Simulation summary

According to PBE, MnNiAlSn [F-43m] has a crystallographic density D_x of 6.873 g/cm^3, an avg. NN distance r_NN of 2.730 angstrom, a length of lattice vector a of 6.305 angstrom and an avg. NN distance at the Al site (8 neighbors) of 2.730 angstrom.
According to rVV10, TaWS2Se2 [No. 156] ((0001) biaxial strain, ε = +1.5%) has an E(ε) − E(0) of 6.283 meV/atom and an average in-plane stress (tensile positive) of 3.192 GPa.
According to PBE, GaAl6BAs8 [No. 111] has a computed min. direct gap of 1.091 eV.
At the PBE+D3(BJ) level, Ga2Al2N3As [P3m1] (remark: doubtful: the average over energy may be far from the value at the Fermi level itself, and can even change the other way) shows a DOS near E_F (about ±0.2 eV) of 0.112 states/eV per atom.
At the PBE level, CsTlBr3 [No. 221] (ε_[110] = +3%, uniaxial) shows a crystallographic density D_x of 4.683 g/cm^3, an avg. NN distance r_NN of 3.171 angstrom, a shortest bond length from Cs to its first coordination sphere of 4.095 angstrom, a d_max from Cs to its first coordination shell of 4.279 angstrom and a ⟨ε_⊥⟩ of -1.010 %.
According to optB88-vdW, Mg4VN4 [No. 215] ((110) biaxial strain, ε = -1.2%) has a net magnetic moment μ of 0.11 μB/atom.
At the PBE level, HfNb7C2N6 [No. 25] shows a DOS near E_F (about ±0.4 eV) of 0.442 states/eV per atom.
According to PBEsol0, Li2TaNbO6 [No. 148] ((0001) biaxial strain, ε = -2.4%) has a computed band gap of 5.06 eV.
According to MACE-MPA-0 (machine-learned potential), ScGa2AlO6 [R3] (remark: without LO-TO splitting) has an ω_max(Γ) of 656 cm^-1.
According to PBE, Ni4Ag3Sn11 [No. 38] has an E_form of -0.04 eV per atom.
At the PBE level, CdCu4O5 [Cm] (remark: doubtful: it includes the strain energy of another functional's geometry) shows an E_form of -0.49 eV per atom.
At the PET-MAD-S 1.6 (machine-learned potential) level, Ti2WMoC4 [No. 12] shows a lowest q = 0 optical phonon frequency ν_opt (minus sign if imaginary) of -151.5 cm^-1.